PBE0-D3(BJ)//ωB97X-D3(BJ) gives the bimolecular gas-phase abstraction step Br + Ga(C₂H₅)₃ → Ga(C₂H₄)(C₂H₅)₂ + HBr (remark: the same calculation in ωB97M-V missed its lab check on activation energies; the saddle lies below the separated products) an activation enthalpy at 298 K (from separated reactants, doublet path) of -12.4 kJ/mol.

ωB97M-V//ωB97X-D3(BJ) predicts that the metathesis reaction RuOF₄ + BCl₃ → RuOClF₃ + BCl₂F in the gas phase (remark: not checked against measurements; part of the path wasn't followed, so the barrier may be higher) has an activation enthalpy at 298 K (from separated reactants, singlet path) of 16.2 kJ/mol.

PW6B95-D3(BJ)//ωB97X-D3(BJ) gives the reaction of Ga(CH₃)₃ with CH₃CH₂OH to form Ga(CH₃CH₂O)(CH₃)₂ and CH₄ in the gas phase (remark: the same calculation in ωB97M-V missed its lab check on activation energies) an activation enthalpy at 298 K (from separated reactants, singlet path) of 32.1 kJ/mol.

ωB97M-V//ωB97X-D3(BJ) predicts that the gas-phase protolysis SnClF3 + HF → SnF4 + HCl (remark: this method missed its lab check on activation energies) has an activation enthalpy at 298 K (from separated reactants, singlet path) of 47.4 kJ/mol.